When Ga3CoSc in Pm-3m is calculated with G₀W₀@r2SCAN, the inelastic lifetime τ of 2 eV electrons in the G0W0 approximation is 7.4 fs, the electron IMFP at 2 eV (G0W0) is 1.83 nm, the electron IMFP at 5 eV (G0W0) is 0.7 nm, the G0W0 hole lifetime at 2 eV is 4.0 fs and the inelastic scattering length of holes at 2 eV in the G0W0 approximation is 0.7 nm.